[SevenNet-l3i5+D3(BJ) (machine-learned potential)] Se3Cl2 (P21/c, monoclinic) (remark: without LO-TO splitting): top zone-centre optical mode = 292 cm^-1